{"formula": "MgNiN", "sg": "P4/mmm", "case": "(110) surface, 13.2 Å film", "xc": "HSE", "density of states within about 0.2 eV of the Fermi energy [states/eV per atom]": 0.170, "spin polarization around the Fermi energy [%]": -92.97}
{"formula": "GeLa4P2 (110) surface", "sg": "Cmcm", "case": "8.1 Å thin film", "xc": "LDA", "density of states within about 0.2 eV of the Fermi energy [states/eV per atom]": 0.796}
{"formula": "Co3Si", "sg": "Pmmn", "xc": "r2SCAN+rVV10", "density of states within about 0.2 eV of the Fermi energy [states/eV per atom]": 0.984, "spin polarization around the Fermi energy [%]": -62.88, "maximum site-projected spin moment [μB]": 1.484}
{"formula": "Pd3S2", "sg": "R32", "xc": "LDA", "density of states within about 0.2 eV of the Fermi energy [states/eV per atom]": 0.363}
{"formula": "AuCo2Hf2 (100) surface", "sg": "P4/mbm", "case": "10.4 Å thin film", "xc": "LDA", "density of states within about 0.2 eV of the Fermi energy [states/eV per atom]": 1.015}
{"formula": "Al8CuRu3 (010) surface", "sg": "Immm", "case": "8.3 Å thin film", "xc": "r2SCAN+SOC", "density of states within about 0.2 eV of the Fermi energy [states/eV per atom]": 0.271}
{"formula": "A15 Mo", "xc": "GGA-PBEsol", "density of states within about 0.2 eV of the Fermi energy [states/eV per atom]": 0.570}
{"formula": "Al6La2Pd", "case": "slab cut parallel to the (10-10) plane, ≈10-Å-thick layer with the outermost Al substituted by Zn, indices in the ordered crystal's lattice basis", "xc": "r²SCAN", "density of states within about 0.2 eV of the Fermi energy [states/eV per atom]": 0.530}
{"formula": "BiIn2Ti5 (100) surface", "sg": "I4/mmm", "case": "6.3 Å thin film", "xc": "vdW-DF3-opt2", "density of states within about 0.2 eV of the Fermi energy [states/eV per atom]": 1.354}
{"formula": "N2Ti3Zr", "sg": "Amm2", "xc": "HSE", "density of states within about 0.2 eV of the Fermi energy [states/eV per atom]": 0.364}
{"formula": "GeTa2", "sg": "I4/mcm", "xc": "r2SCAN+D3(BJ)", "density of states within about 0.2 eV of the Fermi energy [states/eV per atom]": 0.555}
{"formula": "Ni5P2Sr (100) surface", "sg": "Immm", "case": "9.1 Å thin film", "xc": "optPBE-vdW", "density of states within about 0.2 eV of the Fermi energy [states/eV per atom]": 0.683}